Computed values

At the PBEsol level, the band of the Si-O stretch of O bonded to Ga and Si (one mode per cell) at the reacting site after the step O-H* + GaMe3 → O-GaMe2* + CH4 on α-cristobalite SiO<sub>2</sub>(101) surface with 4.9 single silanol groups per nm² (cell covering 1.6 square nanometres) (remark: such values missed their lab check in r2SCAN+rVV10; the product may have lower forms) shows a harmonic vibrational frequency of 986 cm⁻¹.
At the r2SCAN+rVV10 level, the band of the scissor of GeH2 bonded to two Si (one mode per cell) at the reacting site before the step Cl* + H* → HCl(g) (with one atom from each of two neighbouring top atoms that aren't dimerised (GeH-Cl and GeH-H); each site atom also has an outer H) on Si(001)-2×1 with adsorbed H on all spectator sites (cell covering 2.4 square nanometres) shows a harmonic vibrational frequency of 842 cm⁻¹ and a harmonic vibrational frequency upon H-to-D isotopic substitution of 599 cm⁻¹.
According to RPBE at r2SCAN's lattice, a silicon dopant on a hafnium site adjacent to a carbon dopant on an oxygen site in monoclinic ordered Hf<sub>0.5</sub>Zr<sub>0.5</sub>O<sub>2</sub> (#7) (polar orthorhombic phase, Hf and Zr in alternate (001) planes, charge +4, at a 4-fold site of O, C1 symmetry, local vibrational mode: the 3rd highest of 5, mainly a stretch of O-Si) (remark: its lab check passed, but had no case like this) has a harmonic frequency of 883 cm⁻¹.
At the r2SCAN+rVV10 level, the band of the Si-H stretch of SiH bonded to three C (mixed with the Si-H stretch of SiH3 bonded to C; the lower in wavenumber of 2 such; 2 modes per cell) at the reacting site after the step SiH4(g) → SiH3* + H* (at two bonded surface atoms (bare Si and bare C)) on 4H-SiC(11-20) surface with all other sites capped by H (cell covering 1.1 square nanometres) (remark: the product may have lower forms) shows an intensity-weighted centroid of the harmonic frequencies of 2161 cm⁻¹, a Morse-corrected vibrational frequency of 2082 cm⁻¹ and a harmonic vibrational frequency upon H-to-D isotopic substitution of 1551 cm⁻¹.
According to r2SCAN+rVV10, the band of the scissor of OH2 bonded to Zr (3 modes per cell) on OH-covered monoclinic ZrO<sub>2</sub>(-111) (2.3 terminal OH nm⁻², 2.3 bridging OH nm⁻², 2.3 H<sub>2</sub>O nm⁻²) (cell covering 1.3 square nanometres) (remark: such values missed their lab check in r2SCAN+rVV10) has an intensity-weighted centroid of the harmonic frequencies of 1660 cm⁻¹ and a harmonic vibrational frequency upon H-to-D isotopic substitution of 1209 cm⁻¹.
At the PBEsol at r2SCAN's lattice level, an yttrium dopant on a hafnium site adjacent to a silicon dopant on a hafnium site in monoclinic hafnia (#14) (charge -1, C1 symmetry, local vibrational mode: the 3rd highest of 3, mainly a stretch of O-Si) (remark: its lab check passed, but had no case like this; the structure may be metastable in r2SCAN; may lie within the host's longitudinal optical band) shows a harmonic frequency of 822 cm⁻¹.
According to PBEsol at r2SCAN's lattice, a nitrogen dopant on an oxygen site adjacent to a carbon dopant on an oxygen site in α-aluminum oxide (#167) (charge +3, C1 symmetry, local vibrational mode: the highest of 2, shared by the defect's C and N) (remark: its lab check passed, but had no case like this) has a harmonic frequency of 1463 cm⁻¹.
According to r2SCAN, an oxygen interstitial defect adjacent to a phosphorus dopant on a silicon site in β-silicon nitride (#176) (charge -1, Cs symmetry, local vibrational mode: the highest of 2 found about its light atoms, mainly a stretch of P-O) (remark: may lie within the host's longitudinal optical band) has a harmonic frequency of 1179 cm⁻¹ and an ω<sub>harm</sub> (¹⁶O→¹⁸O at defect O) of 1141 cm⁻¹.
At the rev-vdW-DF2 level, the band of the Ge-H stretch of GeH bonded to three Ge (2 modes per cell) at the reacting site before the step H2S(g) → SH* + H* (at two bonded surface atoms (bare Ge and bare Ge)) on otherwise H-terminated Ge(110) (cell covering 1.4 square nanometres) shows an intensity-weighted centroid of the harmonic frequencies of 1937 cm⁻¹.
According to PBEsol, the band of the bend of CH bonded to two C and Ru (mixed with the bend of NH bonded to C and Ru; the 3rd highest in wavenumber of 7 such; one mode per cell) at the reacting site after the step aniline → NHPh* + H* (aniline dissociates at a bond to H) on bare Ru(0001) surface (cell covering 1.0 square nanometres) (remark: such values missed their lab check in r2SCAN+rVV10; the product may have lower forms) has a harmonic vibrational frequency of 1228 cm⁻¹.
According to RPBE at r2SCAN's lattice, a fluorine interstitial defect in monoclinic InGaZnO<sub>4</sub> (IGZO) (#10) (Ga and Zn ordered in rows, charge -1, Cs symmetry, local vibrational mode: the highest of 3, mostly of atoms other than the defect's F) (remark: its lab check passed, but had no case like this) has a harmonic frequency of 723 cm⁻¹.
At the PBEsol at r2SCAN's lattice level, an oxygen interstitial defect adjacent to a fluorine interstitial defect in zinc-blende Si<sub>0.5</sub>Ge<sub>0.5</sub> (an ordered alloy, charge -1, Cs symmetry, local vibrational mode: the 3rd highest of 7 found about its light atoms, mainly a stretch of Si-F) (remark: the defect has a further local mode, which wasn't calculated) shows a harmonic frequency calculated in the 64-atom host supercell with one k-point of 434 cm⁻¹.
At the r2SCAN level, a hydrogen interstitial defect adjacent to a silicon dopant on a gallium site in GaAs (gallium(III) arsenide) (charge 0, C3v symmetry, local vibrational mode: the 2nd highest of 3, a bend or wag of H across its bond to Si, 2-fold degenerate) shows a harmonic frequency of 893 cm⁻¹, a harmonic frequency calculated in the 64-atom host supercell with one k-point of 907 cm⁻¹ and a harmonic LVM frequency ω after D-for-H substitution at the defect of 636 cm⁻¹.